DFT results

compound, case, functional, remark, result
bare Ru(0001) surface, "surface Ru atom (bonded to 9 Ru, and to Hf of the adsorbate; level with the adsorbate-free surface's top heavy atom) beside the adsorbed product of the step HfCl4 → HfCl3* + Cl*, at a coverage of 0.99/nm²", PBEsol ΔSCF on r2SCAN+rVV10 geometries, "its lab check passed, but had no case like this; the product may have lower forms", "core-level Ru 3d5/2 binding energy (from the Fermi level, calibrated to one measured line) 279.58 eV; core-level Ru 3d5/2 binding-energy shift (relative to the substrate's own line) -0.41 eV"
clean (110) surface of RuAl, "surface Ru atom (bonded to 6 Al and 4 Ru, and to N of the adsorbate; 0.2 Å above the adsorbate-free surface's top heavy atom) beside intact adsorbed HNEtMe, at a coverage of 1.00/nm²", RPBE ΔSCF on r2SCAN+rVV10 geometries, "its lab check passed, but had no case like this; its calibration, in a metal, may not carry over", "core-level Ru 3d5/2 binding energy (from the Fermi level, calibrated to one measured line) 278.88 eV"